{"compound": "ordered Cd0.25Hg0.25Zn0.5S", "space_group": "Cm", "system": "-0.75% uniaxial strain parallel to [010]", "method": "Stillinger-Weber (force field)", "average volume per atom [A^3/atom]": 22.2}